Within DFT (PBEsol), Zr$_3$TiMoC$_4$ in #8 is found to have a density of electronic states g(E) within roughly 0.4 eV on either side of the Fermi level of 0.442 states/eV per atom and an energy of mixing ΔE$_{mix}$ (reference states: Ti$_4$MoC$_4$ and Zr$_4$MoC$_4$, both in space group I4/m) of 34.44 meV per atom.
Within DFT (PBEsol), ordered Zn$_{0.125}$Cd$_{0.875}$Se$_{0.125}$Te$_{0.875}$ in #25 is found to have a ΔH$_f$ of -0.39 eV per atom.
Within HSE06 hybrid DFT, a neutral Cu-on-Ga antisite in LaCu$_2$Ga$_3$ in #191 (36-atom host supercell, chemical potentials taken from the elemental phases) (remark: doubtful: it includes the strain energy of another functional's geometry) is found to have a formation energy of 0.18 eV.
Within r2SCAN+SOC, a (100)-oriented TaMo$_6$ surface in #139 (7.9 Å slab) is found to have a calculated E$_g$ of 0.00 eV.
Ta$_3$Ru$_4$Ga in #12 was studied in r2SCAN meta-GGA, where its unit-cell parameter a equals 7.704 Å, its lattice parameter b equals 4.331 Å, its unit-cell edge length c equals 7.798 Å, its density equals 13.95 g/cm³, its ⟨d$_{NN}$⟩ equals 2.664 Å and its mean nearest-neighbour (NN) distance of tantalum for a coordination number of 8 equals 2.706 Å.
Within rVV10, a neutral Hf vacancy in HfBr2I2 in P2/c (30-atom cell) (remark: doubtful) is found to have a calculated largest energy gap near the Fermi level of 0.741 eV.
Within HSE06 hybrid DFT, a (010)-oriented Pb$_2$CdSeTe$_2$ surface in #44 (9.3 Å slab) is found to have a calculated E$_g$ of 0.93 eV.
TaPt in #51 was studied in HSEsol, where its average volume per atom equals 15.8 Å³/atom.
Within PET-MAD-S 1.6 (machine-learned potential), Zn3STe2 in Cc is found to have a G$_{Hill}$ of 26.94 GPa, an E$_{VRH}$ of 69.30 GPa, a highest Gamma-point phonon wavenumber of the calculated cell of 290.1 1/cm, a ν (Hill average) of 0.286, a longitudinal wave velocity of the polycrystalline aggregate of 4.115 km/s and a speed of sound (shear waves, polycrystal) of 2.253 km/s.
Within DFT (PBEsol), Ge replacing Si in β-KSiH$_3$ (1 of 8 replaced) is found to have a calculated largest energy gap near the Fermi level of 2.275 eV and a calculated E$_{LUMO}$ − E$_{HOMO}$ of 2.275 eV.
Te substituting for Se (site 2 of 2) in Ag2CdSnSSe3 in Cm (1 in 12) was studied in DFT (PBEsol), where its ΔE$_{sub}$ equals 0.37 eV.
Within HSE06 hybrid DFT, a (101)-oriented film of TiHg (approximately 14 Å thick) (remark: doubtful) is found to have an electron work function of 4.44 eV.
Ru$_4$Co$_3$Ir$_5$ in #5 was studied in r2SCAN+rVV10 (remark: doubtful: it includes the strain energy of another functional's geometry), where its energy of mixing ΔE$_{mix}$ (reference states: RuCo$_2$ and RuIr$_2$, both in space group Immm) equals -38.65 meV per atom.
Within HSE06 hybrid DFT, CuGaCl$_2$I$_2$ in #1 is found to have a unit-cell parameter a of 6.338 Å, a lattice parameter b of 6.417 Å and a unit-cell edge length c of 6.591 Å.
Ti$_3$NiGe$_2$Si$_2$ in #6 was studied in HSE06 hybrid DFT, where its density of electronic states g(E) within roughly 0.4 eV on either side of the Fermi level equals 0.422 states/eV per atom.
Within vdW-DF-cx, InPd4Bi3 in Imm2 is found to have a density of electronic states g(E) within roughly 0.4 eV on either side of the Fermi level of 0.496 states/eV per atom.
Mn$_2$Zr$_3$S$_8$ in #12 was studied in GAM, where its maximum site-projected spin moment equals 4.462 μB.
A neutral C vacancy in Hf2InC MAX phase in P63/mmc (32-atom cell) was studied in DFT (PBEsol), where its density of electronic states g(E) within roughly 0.4 eV on either side of the Fermi level equals 0.351 states/eV per atom.
Within HSE06 hybrid DFT, Cd replacing Mg in MgY$_2$N in #194 (1 of 8 replaced) is found to have a ΔE$_{sub}$ of -0.40 eV.
NiAgCuAl$_4$ in #6 was studied in AM05 (remark: doubtful: it includes the strain energy of another functional's geometry), where its ΔH$_f$ equals -0.15 eV per atom.
A neutral F self-interstitial in PtNiF$_2$ in #166 (36-atom host supercell, chemical potentials taken from the elemental phases) was studied in DFT (PBEsol), where its formation energy equals -1.54 eV.
A (010) film of Ti3Ir2NiIn2Al (about 13 Å thick (on the ordered crystal's own axes), with Ga for the outermost In) was studied in DFT (PBEsol), where its ⟨d$_{NN}$⟩ equals 2.508 Å, its separation of the outermost nuclei along the surface normal equals 10.64 Å and its nearest-neighbour separation between a substitutional atom and the host film equals 2.532 Å.
a (100)-oriented Ag$_3$AsS$_4$ surface in #31 (15.5 Å slab) was studied in BLYP+D3, where its E$_{vac}$ − E$_{VBM}$ equals 5.27 eV.
Sc$_5$Rh$_6$Ga in #71 was studied in r2SCAN meta-GGA, where its unit-cell parameter a equals 4.479 Å, its lattice parameter b equals 6.373 Å, its unit-cell edge length c equals 13.41 Å, its density equals 7.915 g/cm³, its ⟨d$_{NN}$⟩ equals 2.705 Å and its min. internuclear distance equals 2.667 Å.
Within HSE06 hybrid DFT, Y replacing La in orthorhombic LaGaO$_3$ (25% Y-doped) is found to have a unit-cell parameter a of 5.522 Å, a lattice parameter b of 7.738 Å, a unit-cell edge length c of 5.443 Å, a ⟨d$_{NN}$⟩ (dopant site, 8-fold coordination) of 2.456 Å and a change in cell volume per atom of -1.412 %.
Within HSE06 hybrid DFT, the (010) surface of MgCd2STe2 in Cm (11.0 Å film) is found to have a calculated E$_g$ of 2.63 eV.
Within r2SCAN meta-GGA, a neutral N vacancy in Zr4BN2 in P21/m (28-atom cell) is found to have a density of electronic states g(E) within roughly 0.4 eV on either side of the Fermi level of 0.437 states/eV per atom.
ordered Cd$_{0.5}$Hg$_{0.5}$S in #115 was studied in r2SCAN+rVV10+SOC (remark: doubtful: it includes the strain energy of another functional's geometry), where its ΔH$_f$ equals -0.55 eV per atom.
Vanadium replacing Mo (site 3 of 3) in Ta$_6$WMo$_5$ in #12 (1 of 10 replaced) was studied in PET-OMat-S (machine-learned potential), where its ΔE$_{sub}$ equals 0.41 eV.
Within optB88-vdW, the (010) surface of Y3Pt2PdIn2Sn in Amm2 (13.3 Å film) (remark: doubtful: it includes the strain energy of another functional's geometry) is found to have a specific surface energy of 1.58 J/m^2.
a (110)-oriented Mg$_2$AuAg surface in #225 (11.5 Å slab) was studied in r2SCAN meta-GGA, where its ⟨d$_{NN}$⟩ equals 2.800 Å, its film thickness (nucleus to nucleus) equals 9.388 Å and its min. internuclear distance equals 2.733 Å.
Within DFT-LDA, a (11$\bar{2}$0)-oriented BaZn$_2$Sb$_2$ surface in #164 (9.1 Å slab) is found to have an E$_{vac}$ − E$_{VBM}$ of 3.74 eV.